Computed values

[RPBE] PdSnSe2 [Pmn21], (101) surface (remark: relaxed again to a volume 8% larger than its try's): RPBE-calculated hydrogen adsorption energy ΔE_H* = 0.34 eV
[HSE06 hybrid DFT] gallium niobium oxide GaNbO₃ [R3̄]: calculated minimum direct energy gap = 2.14 eV
[r2SCAN+rVV10] NbRhTe5 [Cmcm]: theoretical density = 7.29 g/cc, ΔE vs. competing phases = 41 meV/atom, cohesive energy of the solid = 4.01 eV atom⁻¹, density of states at the Fermi level = 0.39 per eV per atom
[r2SCAN meta-GGA] intermetallic LuScRu₂ [Fm3̄m]: E_form = -0.50 eV atom⁻¹
[r2SCAN meta-GGA] Sc₄P₃Te [R3̄m], (0001) face: work function φ = 4.70 eV
[HSE06 hybrid DFT] Ag₅SiO₄ [Pnnm]: calculated minimum direct energy gap = 1.78 eV
[r2SCAN+U] Zn₂FeGaTi₂(PO₄)₆ [R3] (remark: the magnetic order is undecided): highest magnetic moment on any atom = 4.01 μB, magnetization = 0.14 T, min(E_non-FM) − EFM = 0.0 meV per magnetic atom
[r2SCAN meta-GGA] lanthanum platinum silicide La₃PtSi₃ [Imm2]: calculated band-gap energy = 0.00 eV
[r2SCAN+rVV10] intermetallic Au₂InGa [P2₁/m]: incompressibility = 95 GPa
[r2SCAN meta-GGA] barium copper oxide Ba₂Cu₂O₃ [C2/m]: theoretical density = 5.05 g/cc, ΔE vs. competing phases = 41 meV/atom, cohesive energy of the solid = 4.75 eV atom⁻¹
[r2SCAN+rVV10] copper ruthenium oxide CuRuO₄ [Cmmm]: E_form = -0.91 eV atom⁻¹
[r2SCAN+U] copper chromium oxide Cu₅Cr₂O₁₀ [P1̄]: shear modulus = 35 GPa, E-modulus = 90 GPa